CV2 (P-3m1), +2% equibiaxial strain in (11-20), other strain components zero | v2-sregTM | calculated band gap: 0.00 eV [measured: unstrained VC0.5 (alloy, orthorhombic, Pbcn): band gap = 0 eV (a metal, no gap)]
PtSrSb2O6 (R3) | hybrid DFT (HSE06) | average electron effective mass: 0.84 m_e
C6H4BClF3AsO2 (C2/c) | N12-SX | calculated minimum direct band gap: 3.768 eV
ZrMnSc2O6 (R3) | DFT (PBEsol) | magnetic moment per atom: 0.50 Bohr magnetons per atom
MgHf4N2Te (P-6m2) | DFT (r2SCAN) | average DOS within approximately ±0.2 eV of the Fermi level: 0.432 states/eV per atom
Pt7Ni4 (P-1), +2% biaxial strain in the (010) plane | vdW-DF-cx | calculated band gap: 0.00 eV
NbVI6 (P-31m), +0.75% uniaxial strain along [11-20] | r²SCAN+D3(BJ) | atomic volume: 36.2 Å3/atom
Bi2AlGa (Pmm2), ε_biax = +3% in the (001) plane | DFT (PBEsol) (remark: doubtful) | energy difference ΔE with respect to the unstrained lattice: 10.16 meV/atom
LiYBaTe3 (Cmcm) | BLYP | calculated minimum direct band gap: 1.312 eV
Sn2Cu2Y (P4/nmm), ε_biax = +2% in the (001) plane | DFT (r2SCAN) | direction-averaged in-plane stress σip (positive for tension): 2.269 GPa
Ga2In3As3Sb2 (Imm2) | TM | enthalpy of formation: -0.11 eV atom⁻¹
Ca2BiI (P4/mmm) | DFT (r2SCAN) | atomic volume: 34.4 Å3/atom
AlRhIrMg (F-43m), ε_biax = +2% in the (001) plane | DFT (LDA) | average DOS within approximately ±0.2 eV of the Fermi level: 0.271 states/eV per atom | average vF: 9.083 10⁵ m/s | energy difference ΔE with respect to the unstrained lattice: 11.91 meV/atom | direction-averaged in-plane stress σip (positive for tension): 6.923 GPa
PbTa3C (Cmcm) | hybrid DFT (HSE06) | enthalpy of formation: -0.20 eV atom⁻¹
Co3PtAl2 (Cm) | DFT (PBEsol) | atomic volume: 12.1 Å3/atom
AuRbTeSe2 (C2/c) | DFT (PBEsol) | average electron effective mass: 0.27 m_e